Calculated properties

[MACE-MPA-0 (machine-learned potential)] NbIrCu4 [#216]: lowest ω_opt(Γ) (< 0 if imaginary) = 97.96 cm-1
[GGA-PBEsol] Y2MoO6 [#121]: effective mass of electrons = 2.74 m_e
[HISS] CsKPdI2Cl2 [#10]: harmonic mean of the directional hole effective masses = 1.229 m_e, shear modulus (VRH average) = 5.61 GPa, Hill-averaged Young's modulus = 14.12 GPa, highest Γ-point phonon frequency of the simulation cell = 322.9 cm-1, ν (Hill average) = 0.258, polycrystalline longitudinal elastic wave velocity vl = 2.147 km/s
[DFT-LDA] TaAg2Cu3 [#99], at a pressure of 8 GPa: mean density of states in a window of roughly ±0.2 eV centred on EF = 0.476 states/eV per atom
[HSE] CdO [#87], +1.2% [100] uniaxial strain: cell length c = 3.739 Å, volumetric mass density = 5.505 g/cm3, average distance from each atom to its closest neighbor = 2.124 Å, min. Cd–1NN distance = 2.122 Å, longest Cd–neighbour distance in the first coordination sphere = 2.234 Å, average lateral strain = -0.528 %; vs measured: unstrained CdO (cubic, Fm-3m): density = 8150 kg/m³ (298 K)
[HISS] HfPd2Si [#194], lattice parameters set to HfPd2Al values: computed E_gap = 0.00 eV
[HSE] LiCd2GaTe4 [#121]: lowest ω_opt(Γ) (< 0 if imaginary) = 45.49 cm-1
[r²SCAN] NaNO2 [Imm2], at 10 GPa: computed minimum direct band gap = 2.664 eV; vs measured: NaNO2 (Imm2) at ambient pressure: optical gap = 3.14 eV (single crystal, 298 K, approximate, optical absorption edge)
[SevenNet-0 (machine-learned potential)] Ge5Si2C [P3m1], +1.5% uniaxial strain along [11-20] (remark: without LO-TO splitting): highest phonon wavenumber at q = 0 (without LO–TO splitting) = 675 cm-1
[r²SCAN] Ni3AgN [Pm-3m], -3% biaxial strain in the (001) plane: volumetric mass density = 9.378 g/cm3, average distance from each atom to its closest neighbor = 2.014 Å, min. Ag–1NN distance = 2.601 Å, longest Ag–neighbour distance in the first coordination sphere = 2.680 Å, out-of-plane strain normal to (001) = 2.852 %
[GGA-PBEsol] Ca2Cu3Si [#166] (remark: without LO-TO splitting): highest phonon wavenumber at q = 0 (without LO–TO splitting) = 263 cm-1
[r²SCAN] GaAl3BP5 [#160]: volume per atom = 18.8 Å³ per atom
[MS0] YMnRuP2 [#119]: computed E_gap = 0.00 eV
[mTASK] Fe2CoNiPd4P4 [#121], shear strain of +2.25% between the [100] and [001] directions: mean density of states in a window of roughly ±0.4 eV centred on EF = 0.324 states/eV per atom
[HSE] KSrRhH6 [F-43m]: computed E_gap = 4.39 eV
[GGA-PBEsol] ZrRhSb [F-43m]: volume per atom = 20.4 Å³ per atom
[r²SCAN] Ra2Mg4Se5S [#5]: effective mass of electrons = 0.42 m_e
[r²SCAN] GaAl2B2As5 [#44]: harmonic mean of the directional hole effective masses = 0.250 m_e
[r²SCAN] BaMg2As2 [I4/mmm]: volumetric mass density = 4.318 g/cm3, average distance from each atom to its closest neighbor = 2.851 Å, unit-cell parameter a = 4.328 Å, cell length c = 13.79 Å, mean distance d_avg of the 4 nearest atoms from the As site = 2.665 Å
[r²SCAN] LaNiO4 [#2], +2% [001] uniaxial strain (remark: doubtful: this method may have relaxed the cell to another structure than the given one; without LO-TO splitting): highest phonon wavenumber at q = 0 (without LO–TO splitting) = 851 cm-1
[HISS] Co2HfSi2 [#139], +1% biaxial strain parallel to (110): volume per atom = 13.0 Å³ per atom
[GGA-PBEsol] Ta2WReP4 [#187]: formation energy per atom = -0.67 eV/atom
[PET-OMAD-S (machine-learned potential)] BiTeS [#12]: bulk modulus B0 = 29 GPa
[HSE06+BSE] Mg5ZnO6 [#164], at a pressure of 5 GPa: EB of the lowest-lying direct exciton = 0.641 eV, index of refraction at 589 nm (excitons included) = 1.844
[PET-OMAD-S (machine-learned potential)] GaRh3 [#139]: formation energy per atom = -0.35 eV/atom
[HSE] orthorhombic CaTiO3 [Pnma]: computed E_gap = 3.95 eV; vs measured: band gap = 3.5 eV (perovskite, approximate)
[TPSS] W2CuCS2 [#156]: mean density of states in a window of roughly ±0.2 eV centred on EF = 0.510 states/eV per atom
[r²SCAN] Ta8Al [#139], +0.5% biaxial strain parallel to (001): unit-cell parameter a = 9.728 Å, cell length c = 3.404 Å, volumetric mass density = 15.20 g/cm3, average distance from each atom to its closest neighbor = 2.844 Å, min. Al–1NN distance = 2.845 Å, longest Al–neighbour distance in the first coordination sphere = 2.845 Å
[PET-MAD-S 1.6 (machine-learned potential)] bronze-phase TiO2, +1% strain along the [010] axis, no transverse cell relaxation: strain-induced change in total energy = 1.130 meV atom⁻¹, σ (uniaxial, tension positive) = 3.003 GPa
[r²SCAN+D3(BJ)-ATM] BaSrLa4Mg2O10 [I422]: effective mass of electrons = 0.90 m_e
[PET-OMat-S (machine-learned potential)] Zr3W2 [I4/mmm]: bulk modulus B0 = 112 GPa
[DFT-LDA] chalcopyrite ZnSnP2 [I-42d], at 3 GPa: volume per atom = 21.0 Å³ per atom